Simulation summary

[r²SCAN] 2D Si₂STe (SnS prototype), top Si+S, bottom Si+Te, energy-minimized from a polar starting model (remark: not checked against measurements; another form is lower than the polar one): lattice constant along the armchair axis = 4.811 Å, lattice constant along the zigzag axis = 3.671 Å, thickness between its outer atomic planes = 2.54 Å, polar displacement of the metals along the armchair axis = 0.728 Å, electrostatic potential step (vacuum above minus below) = -0.186 V
[r2SCAN with HSE06 band edges] zinc-blende GaP in F4̄3m, #216, point defect Bi_P (remark: a further charge may be stable): only stable charge = 0.00 e
[PBEsol] Q³ α-cristobalite SiO₂(101) surface (4.9 SiOH nm⁻²), band of the antisymmetric Hf-O stretch of OH bonded to Hf (one mode per cell) at the reacting site before the step Hf-O-H* + Zr(NMe2)4 → Hf-O-Zr(NMe2)3* + HNMe2 (earlier: HfCl4 binds at O-H and loses Cl as HCl, then H2O replaces the grafted group's Cl with OH, releasing HCl (three times)), 1.6 nm² per periodic cell: mean length of the stretching bonds = 2.040 Å
[ωB97M-V//ωB97X-D3(BJ)] gas-phase HBr activation by PtCl₂(CO) through oxidative addition to yield PtHBrCl₂(CO) (remark: this method missed its lab check on activation energies): activation enthalpy at 298 K (from separated reactants, singlet path) = -7.3 kJ/mol
[r2SCAN on HSE06 geometries] tetragonal GeO₂, (As_Ge + Va_Ge) complex, charge -2, spin 1/2, about C1 symmetry, nucleus: O with 3 Ge at 1.87 to 1.92 Å, 2.65 Å from the atom with the most spin (remark: in a test radical the isotropic part was over 25% off the all-electron value): isotropic ¹⁷O hyperfine coupling a = -3.88 MHz, axial ¹⁷O hyperfine coupling b (A∥ = a + 2b) = -4.86 MHz
[HSE06] monoclinic HfO2 in P21/c, Si on Hf's site next to Si on Hf's site, in its lowest form at each charge (remark: not checked against measurements): transition level above valence band (+1/0) = 0.90 eV, pressure coefficient of the transition level's height above the valence band (+1/0) = -7 meV/GPa, pressure coefficient of the transition level's depth below the conduction band (+1/0) = 8 meV/GPa
[r2SCAN + one-dimensional multiphonon theory with HSE06 coupling] cubic Y₂O₃, point defect Sb_Y, 6-fold O-coordinated Y site, mean distance 2.28 Å, total magnetic moment 0 μB for q = 0 and 1 μB for q = -1, metastable configuration for q = 0 (remark: one charge is never the lowest (negative U); one vibration describes it poorly; from an extrapolated curve; such values missed their lab check badly, and real capture can be far faster): direct multiphonon capture cross-section at 300 K (electron capture at charge 0) = 1.7e-17 cm²
[RPBE on r2SCAN geometries] W in Pm3̄n, #223, vacancy-mediated migration of Pt, substitutional on the W site, paired with V_W (remark: the same calculation in r2SCAN missed its lab check on differences between solutes): activation energy of diffusion with equilibrium vacancies = 6.45 eV, activation energy of diffusion at a fixed vacancy concentration = 2.98 eV
[r2SCAN+rVV10] clean Cu(111), Cl atom (bonded to Si, and to Cu of the surface; one of 2 alike) of intact adsorbed SiCl3, adsorbed at an areal density of 1.14/nm²: bond length Cl-Si = 2.12 Å, bond length Cl-Cu (to the surface) = 2.72 Å, height above the adsorbate-free surface's top heavy atom = 2.7 Å
[HSE06 on r2SCAN+rVV10 geometries] zinc blende AlN with Sr on 8.33% of the cation sites and Ti on 8.33% of the cation sites, stress-free, one quasi-random Al40Sr4Ti4N48 cell (remark: not checked against measurements): highest filled level relative to the wurtzite phase's (aligned at the anions) = 0.04 eV, lowest empty level relative to the wurtzite phase's (aligned at the anions) = -0.04 eV
[HISS] germanium dangling bond back-bonded to three O atoms with an F atom added, near the interface of GeO₂ on germanium(110), 2.0 Å into the a-GeO₂ from interface 2 (remark: one site in one model; shallow levels aren't counted; a lower structure may be missing): stable charge across the gap of Ge = 0.00 e
[r2SCAN on r2SCAN+rVV10 geometries] fluorinated bixbyite In2O3(111), with 3.4 bridging F per nm², Cl atom (bonded to In of the surface) of reacted HCl (split into Cl (on In) and H (on O)), coverage 0.56 per nm² (remark: other products may be lower): Bader charge of Cl (ground state) = -0.66 e, Bader charge of Cl (with the core hole, counting its charge) = 0.03 e, adsorbate's gain of Bader electrons with the core hole (which overstates the charge transfer) = 0.32
[r2SCAN+rVV10] non-polar orthorhombic (Pbcn) HfO2 with Mg on 3.12% of the cation sites and W on 3.12% of the cation sites, stress-free, one quasi-random Hf30MgWO64 cell: effective coordination number of Mg = 5.9, mean bond length of Mg = 2.105 Å, effective coordination number of Hf = 5.8, mean bond length of Hf = 2.077 Å, effective coordination number of W = 5.7, mean bond length of W = 1.914 Å
[r2SCAN+rVV10] Ruddlesden-Popper Sr₄Ti₃O₁₀ with 1 Sr replaced by Pb per 2 formula units, relaxed to zero stress, space group P1, axes of the undistorted Ruddlesden-Popper cell, a ≤ b (remark: not checked against measurements; includes local shifts around the defects): mean polar displacement of Ti along a = 0.000 Å, mean polar displacement of Ti along b = 0.034 Å, mean polar displacement of Ti along c = 0.006 Å
[r²SCAN] hexagonal BN, (Al_B + Be_B) complex, -1 charge state, lattice parameters fixed at experimental values (remark: such values missed their lab check): initial-state N 1s binding-energy shift from the perfect crystal (one atom 2.8 Å from the defect's centre, the lower in value of 2 sorts there) = -0.95 eV, initial-state N 1s binding-energy shift from the perfect crystal (one atom 2.8 Å from the defect's centre, the higher in value of 2 sorts there) = -0.68 eV, initial-state N 1s binding-energy shift from the perfect crystal (one atom 3.2 Å from the defect's centre) = -1.08 eV
[DD-r2SCAN] zinc-blende GaAs, (S_As + Sn_Ga) complex, most favourable atomic arrangement for each defect charge (remark: the pair may not be bound): relaxation volume (charge +2, Fermi level at the valence band top) = 12.0 Å³, relaxation volume (charge +2, Fermi level at the conduction band bottom) = 48.5 Å³, slope of the formation energy with tensile biaxial strain in the (001) plane (charge +2, Fermi level at the valence band top) = -64 meV/%, slope of the formation energy with tensile strain under uniaxial stress along [110] (charge +2, Fermi level at the valence band top, minimum over orientations) = -33 meV/%, slope of the formation energy with tensile strain under uniaxial stress along [110] (charge +2, Fermi level at the valence band top, maximum over orientations) = -30 meV/%
[r²SCAN] wurtzite AlN, (C_N + Ge_Al) complex, defect charge of -2: Bader charge of Al (mean over 3 atoms 2.5 Å from the defect's centre) = 2.38 e, Bader charge of N (mean over 2 atoms 2.5 Å from the defect's centre) = -2.23 e, Bader charge of N (mean over 2 atoms 3.0 Å from the defect's centre) = -2.40 e, Bader charge of Al (one atom 3.2 Å from the defect's centre) = 2.41 e, Bader charge of N (mean over 2 atoms 3.3 Å from the defect's centre) = -2.42 e, Bader charge of Al (mean over 2 atoms 3.6 Å from the defect's centre) = 2.41 e
[r2SCAN+rVV10] a shorted capacitor of polar (Pca21) Hf0.5Zr0.5O2 (001) between Ti-ended TiN(111) electrodes, 8 cation planes thick, ordered alloy, rock-salt TiN strained to fit the film, abrupt single-domain model, polarization counted from cubic fluorite, polarized from bottom to top, with one added H atom in the top electrode, one per 79 Å², neutral cell (remark: not checked against measurements; the film became distorted at an interface): distance from the added H to the nearest Ti (after relaxation) = 1.74 Å, distance from the added H to the nearest N (after relaxation) = 1.90 Å
[rev-vdW-DF2] OCHC(C)CHO_ads on iridium (100) (remark: this method missed its lab check): formation energy (against CH4(g), H2O(g) and H2(g)) = 4.51 eV
[r²SCAN] amorphous In-Zn oxide (In:Zn = 5:1), O atom (bonded to 3 In; 3.61 Å from the defect) at interstitial H (charge +1; as a hydroxyl; nearest metals Zn at 2.3 Å, Zn at 2.3 Å, In at 2.5 Å, In at 2.6 Å and In at 2.7 Å) (remark: such values missed their lab check; a learned potential made the glass): quadrupole coupling C_Q of ¹⁷O = 4.84 MHz, field-gradient asymmetry η = 0.61
[PBEsol on HSE06 geometries] zinc-blende SiGe in F-43m, Ni on Si's site, an ordered alloy, charge +1, spin 1/2, about C3v symmetry, nucleus: Si with 4 Ge at 2.40 to 2.41 Å, 3.91 Å from the atom with the most spin, mean of 3 alike (remark: sensitive to the k-mesh; rough, as it's sensitive to the k-mesh; the isotropic part lacks core polarization): isotropic ²⁹Si hyperfine coupling a = -7.01 MHz, axial ²⁹Si hyperfine coupling b (A∥ = a + 2b) = -1.93 MHz
[r²SCAN] amorphous In-Ga mixed oxide with a molar In-to-Ga ratio of 1:2, Ga atom (bonded to 4 O at 1.83 to 1.88 Å), defect-free, melt-quenched sample 8 (remark: such values missed their lab check; a learned potential made the glass): quadrupole coupling C_Q of ⁷¹Ga = -12.1 MHz, field-gradient asymmetry η = 0.70
[r2SCAN on HSE06 geometries] 4H-SiC, (Al_Si + Fᵢ) complex, 4H polytype, charge -1, spin 1/2, on the hexagonal site of Si, about C1 symmetry, nucleus: C with 3 Si at 1.83 to 1.90 Å, with the most spin (remark: this charge is never the stable one; in a test radical the isotropic part was over 25% off the all-electron value): isotropic ¹³C hyperfine coupling a = 104 MHz, axial ¹³C hyperfine coupling b (A∥ = a + 2b) = 58.3 MHz
[r2SCAN+rVV10//rev-vdW-DF2] the reaction Ni(tmeda)* → Ni(CH3N(CH2)CH2CH2N(CH3)CH3)* + H* on Al-terminated NiAl(100), tmeda: tetramethylethylenediamine (remark: this method puts whole depositions too far uphill): reaction energy (each species adsorbed separately) = -0.84 eV
[LAK on r2SCAN geometries] cubic BN (F-43m) containing 1.3×10²¹ cm⁻³ substitutional Zn on B sites (1.56% site fraction), neutral dopants on a regular lattice, r2SCAN cell of the dopant-free crystal, SOC off (remark: not checked against measurements; its carriers are neither clearly free nor bound): magnetic moment per dopant = 0.99 μB, magnetic moment on Zn = 0.14 μB, magnetic moment on Zn's neighbors = 0.40 μB
[RPBE on r2SCAN geometries] MoN in Pnma, #62, point defect Na_Mo (remark: not checked against measurements; the perfect host can distort, which makes this less sure): solution energy (against bulk Na and bulk Mo) = 0.82 eV
[harmonic transition-state theory on rev-vdW-DF2] the reaction CuI* → Cu* + I* on Al-terminated θ-CuAl2(001) precovered with 6.2 C2H5 per nm², 1.46 nm² cell (remark: this method missed its lab check on clean surfaces' barriers; the surface itself rearranges; the layer rearranges into a higher form than its reference, and a lower one may exist; the layer has a lower arrangement that the search missed; the barrier may be too high, as the path starts above the reactants' lowest state; the saddle has no imaginary mode on a rigid slab): log10 of the forward rate constant in s⁻¹ (200 °C) = 4.8, log10 of the forward rate constant in s⁻¹ (300 °C) = 6.1, log10 of the forward rate constant in s⁻¹ (400 °C) = 7.0
[LAK on r2SCAN geometries] amorphous Ga-Zn oxide (Ga:Zn = 5:1), Zn atom (bonded to 3 O; 2.86 Å from the defect) at interstitial H (charge -1; as H on metal; nearest metals Ga at 1.6 Å, Ga at 2.6 Å, Ga at 2.7 Å, Ga at 2.8 Å and Zn at 2.9 Å) (remark: such values missed their lab check; a learned potential made the glass; usually not the lowest form at this charge): quadrupole coupling C_Q of ⁶⁷Zn = 53.0 MHz
[HSE06] rutile (TiO₂), (F_O + Mg_Ti) complex, charge 0, spin 1/2, about C1 symmetry, nucleus: O with 3 Ti at 1.93 to 2.00 Å, 2.71 Å from the atom with the most spin, mean of 2 alike (remark: this charge is never the stable one): principal ¹⁷O hyperfine value (smallest in size) = 0.16 MHz, principal ¹⁷O hyperfine value (middle in size) = 0.26 MHz, principal ¹⁷O hyperfine value (largest in size) = -11.3 MHz, core-polarization part of the isotropic ¹⁷O hyperfine coupling = 3.06 MHz
[ωB97M-V//ωB97X-D3(BJ)] gas-phase dissociative ionization e⁻ + Mo(CO)5(SMe2) → Mo(CO)4(SMe2)⁺ + CO + 2 e⁻ (remark: not checked against measurements; far from the other functionals): thermochemical threshold energy at 0 K = 8.46 eV
[HSE06 on r2SCAN geometries] amorphous Ga-Zn oxide (Ga:Zn = 1:1), O atom (bonded to 3 Ga and 1 Zn at 1.92 to 2.18 Å), defect-free, quenched sample 3 (remark: such values missed their lab check; a learned potential made the glass): quadrupole coupling C_Q of ¹⁷O = 2.82 MHz
[DD-r2SCAN] Si2N2O in Cmc21, B on Si's site next to a vacancy of O, in its lowest form at each charge (remark: not checked against measurements): lowest principal value of the elastic dipole (positive if it expands the crystal) (charge +1, Fermi level at the valence band top) = -6.2 eV, middle principal value of the elastic dipole (positive if it expands the crystal) (charge +1, Fermi level at the valence band top) = -3.8 eV, highest principal value of the elastic dipole (positive if it expands the crystal) (charge +1, Fermi level at the valence band top) = -0.2 eV